Simulation summary

Within LDA+U, zinc on the lithium site in Cr1 F6 Li2 in P4<sub>2</sub>/mnm, No. 136 (on 1 of 8 sublattice sites) is found to have a net μ<sub>spin</sub> per cell of 9 μ_B and a largest atomic spin magnetic moment of 2.446 μ_B. A neutral vanadium monovacancy in F4 Li1 V1 in Cmmm, No. 65 (supercell of 24 atoms) was studied in HSE06 hybrid DFT, where its net μ<sub>spin</sub> per cell equals 3 μ_B and its largest atomic spin magnetic moment equals 1.019 μ_B. Within DFT (PBEsol), a neutral As interstitial in In7GaAs5Sb3 in R3m (48-atom cell) (remark: doubtful: it relaxed to a cell whose proportions differ from the given one's by over 8%) is found to have a net μ<sub>spin</sub> per cell of 0.145 μ_B and a largest atomic spin magnetic moment of 0.032 μ_B. A neutral Ba vacancy (12-fold site) in Ba3SrTa2O9 in P63/m (30-atom cell) was studied in r2SCAN meta-GGA (remark: doubtful: the moment doesn't fit the electron count, so bands are partly filled on this k-mesh), where its net μ<sub>spin</sub> per cell equals 1.751 μ_B and its largest atomic spin magnetic moment equals 0.455 μ_B. Bromine on the oxygen site in CdI2-type NiO<sub>2</sub> (x_Br = 8.33%) was studied in r²SCAN+D3(BJ), where its net μ<sub>spin</sub> per cell equals 1 μ_B and its largest atomic spin magnetic moment equals 0.309 μ_B. Lead on the scandium site in thortveitite (Sc<sub>2</sub>Si<sub>2</sub>O<sub>7</sub>) in C2/m, No. 12 (x_Pb = 16.7%) was studied in r2SCAN meta-GGA, where its net μ<sub>spin</sub> per cell equals 0.999 μ_B and its largest atomic spin magnetic moment equals 0.266 μ_B. Phosphorus on the oxygen site (site 2 of 2) in F1 Na1 O4 S1 Zn1 in C2/c, No. 15 (on 1 of 16 sublattice sites) was studied in DFT (PBEsol), where its net μ<sub>spin</sub> per cell equals 1 μ_B and its largest atomic spin magnetic moment equals 0.396 μ_B. Within r²SCAN+D3(BJ), a neutral hydrogen interstitial in Au1 K1 Rb1 Sb1 in Ama2, No. 40 (supercell of 32 atoms) is found to have a net μ<sub>spin</sub> per cell of 1 μ_B and a largest atomic spin magnetic moment of 0.151 μ_B. Within SCAN+rVV10, a neutral hydrogen interstitial in Ba1 F6 V2 in P-31m, No. 162 (supercell of 27 atoms) (remark: not the ground state) is found to have a net μ<sub>spin</sub> per cell of 17 μ_B and a largest atomic spin magnetic moment of 2.582 μ_B. Nitrogen on the oxygen site (site 4 of 7) in Mg4 O7 Zn3 in Imm2, No. 44 (x_N = 7.14%) was studied in r2SCAN meta-GGA, where its net μ<sub>spin</sub> per cell equals 1 μ_B and its largest atomic spin magnetic moment equals 0.458 μ_B. Neutral ruthenium on the aluminum site (next to 4 Rh and 4 Ru) in Al6 Co1 Rh3 Ru2 in I4/mmm, No. 139 (supercell of 24 atoms) was studied in r2SCAN meta-GGA (remark: doubtful), where its net μ<sub>spin</sub> per cell equals 2.715 μ_B. Within HSE06 hybrid DFT, palladium on the nickel site (site 2 of 2) in As1 Mg1 Ni2 O6 in R3, No. 146 (on 1 of 8 sublattice sites) is found to have a net μ<sub>spin</sub> per cell of 12 μ_B and a largest atomic spin magnetic moment of 1.709 μ_B. Fe substituting for Zn (site 1 of 2) in Cd2Zn3Se5 in Cm (1 in 9) was studied in DFT-LDA (remark: doubtful: the moment doesn't fit the electron count, so bands are partly filled on this k-mesh), where its net μ<sub>spin</sub> per cell equals 4.111 μ_B and its largest atomic spin magnetic moment equals 3.425 μ_B. Within r²SCAN+rVV10, a neutral F interstitial in CsLaPbF6 in P3 (27-atom cell) is found to have a net μ<sub>spin</sub> per cell of 1 μ_B and a largest atomic spin magnetic moment of 0.223 μ_B. Manganese on the zirconium site in c-Zr<sub>3</sub>N<sub>4</sub> (on 1 of 12 sublattice sites) was studied in rSCAN (remark: doubtful: the moment doesn't fit the electron count, so bands are partly filled on this k-mesh), where its net μ<sub>spin</sub> per cell equals 3.824 μ_B and its largest atomic spin magnetic moment equals 3.644 μ_B. Within r2SCAN meta-GGA, indium on the cobalt site in defect chalcopyrite CoGa<sub>2</sub>S<sub>4</sub> (x_In = 12.5%) is found to have a net μ<sub>spin</sub> per cell of 20 μ_B and a largest atomic spin magnetic moment of 2.370 μ_B.